With GGA-PBEsol, we obtain for the (110) surface of V$_{3}$Ru in Fm-3m (t$_{film}$ = 6.3 Å) a surface energy γ of 3.16 J/m².

With GAM, we obtain for the (100) surface of CdZn$_{2}$Te$_{3}$ in Cmc2$_{1}$ (t$_{film}$ = 13.1 Å) (remark: doubtful: it includes the strain energy of another functional's geometry) a surface energy γ of 0.14 J/m².

Calculations on C substituting for N (site 1 of 4) in ScIn3Al4N8 in C2 (1 in 16) with r²SCANh yield a computed largest spacing between adjacent energy levels near the Fermi level of 1.047 eV, a computed ε(lowest unoccupied) − ε(highest occupied) of 0.953 eV, a M$_{tot}$ per cell of 1 Bohr magnetons and a maximum local spin moment of 0.309 Bohr magnetons.

Calculations on a Ti-on-Al substitution in Zr$_{3}$AlC$_{2}$ MAX phase (1/6 substitution) with PET-OMat-S (machine-learned potential) yield a ΔE$_{sub}$ of 1.49 eV.

With r²SCAN, we obtain for a neutral K vacancy (site 1 of 2) in K3ZrNb2O9 in P-3m1 (30-atom cell) a mean density of states in a window of roughly ±0.4 eV centred on E$_{F}$ of 0.469 states/eV per atom.

Calculations on the (110) surface of Ti3TaIn2 in P4/mmm (9.3 Å film) with r²SCAN yield a WF of 4.50 eV.

With GGA-PBEsol, we obtain for the (101) surface of LaCu$_{2}$Zn$_{4}$ in I4/mmm (t$_{film}$ = 4.0 Å) a WF of 4.35 eV.

Calculations on the (010) surface of Li$_{2}$PbO$_{3}$ in C2/c (t$_{film}$ = 9.3 Å) with GGA-PBEsol yield a surface energy γ of 1.41 J/m².

Calculations on a two-dimensional crystal of CdAlCl$_{4}$ in P-1 (1 monolayer) with r²SCAN+D3(BJ) yield an electron effective mass of 1.11 mₑ.

With GGA-PBEsol, we obtain for a neutral O vacancy in La5B2N4O2 in P-1 (26-atom cell, from the pure elements) (remark: doubtful: it relaxed to a cell whose proportions differ from the given one's by over 8%) a formation energy E$_{f}$ of 6.34 eV.

With r²SCAN, we obtain for a Na-on-Ca substitution in a sheet of CaFAt (1/8 substitution) (remark: doubtful) a WF of 5.97 eV.

With PET-MAD-S 1.6 (machine-learned potential), we obtain for the (10-10) surface of Ta2C in P-31m (10.9 Å film) a surface energy γ of 3.72 J/m².

With LAK, we obtain for a neutral Se-on-Pb antisite (next to 5 Se and 1 Te) in Pb$_{6}$Sn$_{2}$Se$_{3}$Te$_{5}$ in Amm2 (32-atom supercell, elemental reference states) (remark: doubtful: it includes the strain energy of another functional's geometry) a formation energy E$_{f}$ of 2.51 eV.

Calculations on MoRh$_{3}$Al$_{2}$ in P4/mmm with MACE-MPA-0 (machine-learned potential) yield a G$_{Hill}$ of 120.1 GPa, a Young's modulus (Voigt–Reuss–Hill average) of 306.6 GPa, an elastic modulus C$_{11}$ of 407.4 GPa, an elastic modulus C$_{12}$ of 128.1 GPa, an elastic modulus C$_{13}$ of 167.0 GPa and an elastic modulus C$_{33}$ of 324.6 GPa.

With MACE-MPA-0 (machine-learned potential), we obtain for MgHg3STe3 in Pm a θ$_{D}$ from elastic constants of 152.0 K.

With HSE, we obtain for a Mo-on-vanadium substitution in VW in Pm-3m (1/16 substitution) a ΔE$_{sub}$ of -0.14 eV.